compound & space group & system & functional & remark & result \\
\hline
clean NiSi(010) slab (Miller indices referred to the Pnma cell with b shortest) & - & C atom (in C3H10AlN; bonded to 3 H and N; one of 3 alike) of reacted AlH3(NMe3) (split into C3H11AlN (on Ni and Si) and H (on Si)), adsorbate coverage of 0.89 per nm² & r2SCAN ΔSCF on r2SCAN+rVV10 geometries & not checked against measurements; the thin slab distorts; the surface is metastable, as it has a lower form; other products may be lower & initial-state part of the C 1s shift (relative to C bonded to 3 H and N in gaseous AlH3(NMe3), after adding the adsorbate-free surface's work function) 1.21 eV \\
HfZrO4 & Pc & vacancy of O next to a vacancy of Zr, polar orthorhombic phase, Hf and Zr in alternate (001) planes, charge -3, spin 1/2, on the O site with 1 Hf and 2 Zr at a mean 2.11 Å, about C1 symmetry, nucleus: Hf with 6 O at 2.02 to 2.22 Å, 3.53 Å from the atom with the most spin & DD-PBE0 on HSE06 geometries & - & spin-up minus spin-down electron count in the atom's Voronoi cell 0.287 electrons \\
polar orthorhombic (Pca21) ZrO2 with Ge on 3.12% of the cation sites and uncompensated vacancies on 3.12% of the O sites & - & stress-free, one quasi-random Zr31GeO62 cell & r2SCAN+rVV10 & not checked against measurements & average low-frequency dielectric constant at constant strain 25.4; ⟨ε$_{∞}$⟩ 5.30; static dielectric tensor component ε$_{11}$ at fixed strain, with 1 along the long axis a 21.2; constant-strain static dielectric constant, b-axis component 27.4; low-frequency dielectric constant along [001], the polar axis, at constant strain 27.7 \\
Al-terminated θ-CuAl2(001) with one adsorbed F atom per cell & - & 144 Å² surface cell & PBEsol + Boltzmann transport & the same calculation in r2SCAN missed its lab check on pure metals & diffusivity of surface scattering, 1 - p (0 if perfectly specular) 0.283; thickness-normalised excess resistivity Δρ·d for one surface of a thick film 5.37 μΩ cm nm; diffuse scattering cross section per defect 15.9 Å²; increase in ρt over the clean surface, normalized to 1 defect per nm² 3.02 μΩ cm nm \\
gas-phase dissociative electron attachment e⁻ + SnMe3(dmp) → SnMe3⁻ + dmp & - & dmp: 3-dimethylaminopropyl & r2SCAN-D4//ωB97X-D3(BJ) & not checked against measurements & thermochemical threshold at 0 K 1.09 eV \\
gaseous SiF4(NMe3) & - & name: tetrafluoro(trimethylamine)silicon & ωB97M-V//ωB97X-D3(BJ) & not checked against measurements; the ion is at best metastable; a dipole-bound anion wouldn't show in this basis & adiabatic electron affinity (AEA) with the anion as a loose complex of fragments -0.82 eV \\
4H-SiC & - & B at the Si position (B$_\text{Si}$), 4H polytype, charge -1, C3v symmetry, local vibrational mode: the 2nd highest of 3, 2-fold degenerate, in a phonon gap & r2SCAN meta-GGA & its lab check passed, but had no case like this & wave number within the harmonic approximation 668 cm^-1; harmonic LVM frequency for ¹⁰B instead of ¹¹B at the defect B site 674 cm^-1 \\
amorphous HfO$_{2}$ surface bearing 6.7 OH groups per nm² & - & reaction C6H11O* + H* → C6H12O at a full inhibitor layer of 3-hexyne (bound by hexyne + H* → C6H11*; 2.5 per nm²), cell footprint 1.19 nm² & r2SCAN+rVV10 & one patch of a glass that a learned potential made & Bader charge of the reacting Hf atom at the transition state 2.71 e; Bader charge of the reacting H atom at the transition state 0.62 e \\
Cu & Fm$\bar{3}$m, #225 & adsorbed Se* on the (111) facet, unreconstructed stepped (557) surface with 12.4 Å wide terraces and close-packed A-type steps ({100}-type microfacets), one Se every 7.6 Å along the step direction & r2SCAN+rVV10 on rescaled PBEsol geometries & not checked against measurements & step-edge binding energy E$_{b}$ (most favourable terrace site to most favourable step site, positive for attraction to the step) 0.52 eV; change in step line energy upon Se segregation from the terrace to the step edge -69 meV/Å; log₁₀ of the step/terrace Boltzmann population ratio per site at 25 °C (lowest-energy site of each, dilute limit) 8.9; log₁₀ of the step/terrace Boltzmann population ratio per site at 200 °C (lowest-energy site of each, dilute limit) 5.6; log₁₀ of the step/terrace Boltzmann population ratio per site at 400 °C (lowest-energy site of each, dilute limit) 3.9 \\
gaseous MoF4Cl2 & - & name: dichlorotetrafluoromolybdenum & CCSD(T)//ωB97X-D3(BJ) & not checked against measurements; a large triples correction & electron affinity (vertical) 4.21 eV; adiabatic electron affinity (AEA) 4.59 eV; anion VDE 4.79 eV \\
(20$\bar{2}$3) twin GB in TaN (WC prototype) & - & - & r2SCAN meta-GGA & not checked against measurements; a lower structure may exist & GB energy 2.385 J/m2; areal excess volume 0.52 angstrom \\
regular Si-Si bond with added 2 H near the interface of nitrided SiO2 on Si(001) & - & distance from interface 1 into the Si: 1.2 Å & HISS & one site in one model; a metastable level in HSE06; the same calculation in HSE06 missed its lab check & (+2/+1) charge transition level above the Si VBM 0.73 eV \\
Gd/Ta co-substituted Pca2₁ ZrO$_{2}$ (Gd on 3.12% of cation sites, Ta on 3.12% of cation sites) & - & zero stress, single Zr$_{30}$GdTaO$_{64}$ SQS, lowest-energy unconstrained switching path found, 32 f.u. reversed & r2SCAN meta-GGA & not checked against measurements & switching barrier E$_{b}$ 32.6 meV per formula unit \\
In-doped SiGe (F-43m, 7.3×10²⁰ cm⁻³, 3.12% of Ge sites substituted) & - & ordered alloy, periodically repeated neutral dopants, lattice constants fixed at the undoped r2SCAN values, no SOC & HSE06 on r2SCAN geometries & not checked against measurements & penetration of the Fermi level into the valence band 0.276 eV; depth of E$_{F}$ below the CB edge 1.240 eV \\
gas-phase dissociative electron attachment e⁻ + InMe(NH3) → In(NH3) + CH3⁻ & - & - & B2GP-PLYP-D3(BJ)//ωB97X-D3(BJ) & not checked against measurements & thermochemical threshold at 0 K 2.27 eV \\
gas-phase dissociation AsMe2(NCO) → AsMe(NCO) + CH3 & - & - & CCSD(T)//ωB97X-D3(BJ) & not checked against measurements & D_0 2.72 eV \\
AlN (wurtzite), Mg content 8.33% and Hf content 8.33% of cation sites & - & unstressed, disorder represented by a single Al$_{40}$Mg$_{4}$Hf$_{4}$N$_{48}$ quasirandom cell & DFT (PBEsol) & the same calculation in r2SCAN+rVV10 missed its lab check & electromechanical coupling coefficient k_t² 12.2 % \\
ZnInGaO$_{4}$ & R3m, #160 & Ag at the Ga position (Ag$_\text{Ga}$) & r2SCAN with HSE06 band edges & - & zero-phonon energy for hole capture at a centre of charge -1 2.00 eV; lattice reorganization energy λ (h⁺ capture, initial q = -1) 0.72 eV; mean energy of the phonons coupled to hole capture by a centre of charge -1 57 meV; HR factor S, lower limit (h⁺ capture, charge state -1) 12.6; ΔE$_{b}$ (classical, nonradiative hole capture, q = -1) 0.57 eV; luminescence band width at 300 K for capture of a hole by the defect with charge -1 0.53 eV \\
gas-phase reaction AlHI2 → AlI2 + H & - & - & a collision-limit estimate on ωB97M(2)//PBE0-D3(BJ) with Lindemann falloff & not checked against measurements & log10(k$_{max}$ / s⁻¹) at 300 °C in 100 Pa N$_{2}$, with k$_{max}$ an upper bound on the rate constant -17.6 \\
near-interface Si dangling bond backed by three C, Al$_{2}$O$_{3}$ on 4H-SiC(0001) & - & 0.8 Å into the 4H-SiC from interface 1, the Si face, (0001), of 4H-SiC against Al2O3, total charge 0, reaction: Si-H → bare Si + H in a nearby bond & r2SCAN + transition-state theory with a kT/h prefactor & one path at one site in one model; the bonds that change differ from those named; the same calculation in HSE06 missed its lab check & common logarithm of the forward rate coefficient in s⁻¹, with zero-point correction, at 125 °C -41.1; common logarithm of the forward rate coefficient in s⁻¹, with zero-point correction, at 400 °C -18.8; base-10 logarithm of the reverse rate constant (s⁻¹) including zero-point energy at 125 °C 8.1; base-10 logarithm of the reverse rate constant (s⁻¹) including zero-point energy at 400 °C 10.3 \\
bare W(110) slab & - & Mo(CO)6 adsorbed on a full inhibitor layer of butyl(dimethylamino)dimethylsilane (bound by SiMe2(nBu)(NMe2) → SiC8H20N* + ½ H2; 2.0 per nm²), less one molecule per cell,, cell footprint 1.48 nm² & transition-state theory on rev-vdW-DF2//r2SCAN+rVV10 & not checked against measurements; its electronic state is in doubt; with estimated vibrations & activation energy for molecular desorption from the Arrhenius equation at 250 °C 0.38 eV; common logarithm of k$_{des}$ in s⁻¹ for the molecularly adsorbed species leaving intact at 150 °C 11.9; common logarithm of k$_{des}$ in s⁻¹ for the molecularly adsorbed species leaving intact at 250 °C 12.8 \\
WCl$_{5}$ adsorbed at the bare (110) facet of RuAl & - & coverage 1.00 per nm², reacted: split into WCl3 (on Al and Ru) and 2 × Cl (on Al and Ru), 2 W-Cl bonds opened & vdW-DF2 & the same calculation in r2SCAN+rVV10 missed its lab check; other products may be lower & reaction energy for chemisorption from the gas, with reaction at the surface (negative = exothermic) -3.50 eV \\
layered hexagonal phase of GaN containing strontium at 8.33% and titanium at 8.33% of the cation sites, constrained to stay flat & - & unstressed, disorder represented by a single Ga$_{40}$Sr$_{4}$Ti$_{4}$N$_{48}$ quasirandom cell & r2SCAN meta-GGA & not checked against measurements & total energy relative to the wurtzite structure 402.4 meV per formula unit \\
the gas-phase ligand exchange SiHCl3 + TiCl4 → SiCl4 + TiHCl3 & - & - & transition-state theory with Eckart tunneling on ωB97M-V//ωB97X-D3(BJ) & not checked against measurements & log₁₀ of the second-order rate constant (cm³ molecule⁻¹ s⁻¹) in the infinite-pressure limit at 100 °C -32.8; log₁₀ of the second-order rate constant (cm³ molecule⁻¹ s⁻¹) in the infinite-pressure limit at 200 °C -29.0; log₁₀ of the second-order rate constant (cm³ molecule⁻¹ s⁻¹) in the infinite-pressure limit at 300 °C -26.5; log₁₀ of the second-order rate constant (cm³ molecule⁻¹ s⁻¹) in the infinite-pressure limit at 400 °C -24.7 \\